Within r2SCAN+rVV10, C$_8$H$_{32}$B$_6$CrO$_2$ (space group P2$_1$/c) (6 GPa) (remark: not the ground state; doubtful: the run may have ended in a false, metastable or unconverged electronic or spin state) is found to have a net magnetic moment of 0.0 μB/atom. Within vdW-DF2, CoPt (space group R$\bar{3}$m) (9 GPa) is found to have a net magnetic moment of 1.0 μB/atom. Experimentally, CoPt (L1_0, P4/mmm) at ambient pressure has a saturation moment per atom of 0.95 μB (sample only partially ordered, neutron diffraction). Within r²SCAN, MgFe$_2$O$_4$ (space group Imma) is found to have a net magnetic moment of 0.0 μB/atom. Experiment gives MgFe2O4 (spinel, Fd-3m) a saturation moment per atom of 0.157 μB (0 K). WV$_3$O$_8$ (space group Cmmm) was studied in r²SCAN, where its net magnetic moment equals 0.4 μB/atom. Fe$_4$Pt$_3$Mn (space group Pmmm) was studied in AM05, where its net magnetic moment equals 2.0 μB/atom. VFeAs2 (space group Pmc21) (spins parallel) was studied in PBEsol, where its net magnetic moment equals 0.3 μB/atom. Ni3O (space group P6322) was studied in r²SCAN, where its net magnetic moment equals 0.7 μB/atom. UNi$_2$Si$_2$ (space group P4/nmm) was studied in PBEsol (remark: not the ground state), where its net magnetic moment equals 0.3 μB/atom. Within vdW-DF2, TiCo$_3$B$_2$ (space group P6/mmm) is found to have a net magnetic moment of 0.0 μB/atom. ScBi$_3$Ru$_2$O$_9$ (space group C2/m) was studied in PBEsol, where its net magnetic moment equals 0.1 μB/atom. Within r²SCAN, CrAg3Te4 (space group Ima2) is found to have a net magnetic moment of 0.3 μB/atom. Co7Ge (space group Fm-3m) was studied in PBEsol, where its net magnetic moment equals 1.2 μB/atom. Within PBEsol+U, LiUO$_3$ (space group R$\bar{3}$c) is found to have a net magnetic moment of 0.2 μB/atom. Within WC, NiVO$_4$ (space group P2/c) (4.5 GPa) is found to have a net magnetic moment of 0.2 μB/atom. Within r2SCAN+rVV10, WRe$_2$S$_4$Se$_2$ (space group P$\bar{6}$m2) (remark: doubtful) is found to have a net magnetic moment of 0.1 μB/atom. Within HSE12s, Mn$_5$Ir$_4$ (space group I4/mmm) (remark: not the ground state) is found to have a net magnetic moment of 2.3 μB/atom. NaMnAs$_2$ (space group I4/mmm) (1.5 GPa) was studied in HSE06, where its net magnetic moment equals 0.0 μB/atom. NpB2C (space group R-3m) was studied in HSE06, where its net magnetic moment equals 0.8 μB/atom. Within optB86b-vdW, MnPd$_5$Bi (space group P4/mmm) (120° spiral spin structure) is found to have a net magnetic moment of 0.0 μB/atom. K$_2$MnS$_2$ (space group Ibam) (uniaxial strain ∥ [100]: -1.5%) was studied in PBEsol, where its net magnetic moment equals 1.0 μB/atom. CrNi (space group Pm-3m) was studied in r2SCAN-L, where its net magnetic moment equals 0.0 μB/atom. C8H28F6N2O4V2 (space group P-1) (at 2 GPa) was studied in r2SCAN+D3(BJ), where its net magnetic moment equals 0.0 μB/atom. Within SCAN+rVV10, FePt4AgGa2 (space group P4/mmm) (remark: not the ground state) is found to have a net magnetic moment of 0.5 μB/atom. Within AM05, TiAu$_2$ (space group I4/mmm) (under biaxial strain of -0.75% in the (110) plane) (remark: doubtful: the smearing may have much effect on the result) is found to have a net magnetic moment of 0.0 μB/atom.